* gaseous RhCp(CO)(N2)⁻, doublet, in loosely held pieces, anion of: carbonyl(cyclopentadienyl)(dinitrogen)rhodium: ωB97X-D3(BJ) Hirshfeld charge on Rh 0.02 e, Hirshfeld atomic spin population of rhodium 0.77
* gaseous Rh(MeCp)(CO)2⁺, doublet, cation of: dicarbonyl(methylcyclopentadienyl)rhodium: ωB97X-D3(BJ) Hirshfeld charge on Rh 0.37 e, Hirshfeld charge on the MeCp ligand 0.40 e, Hirshfeld charge q(CO) of each carbonyl ligand 0.12 e, Hirshfeld atomic spin population of rhodium 0.53, Hirshfeld spin on the C₅H₄Me ligand 0.36, Hirshfeld spin population ρ_s of each carbonyl 0.06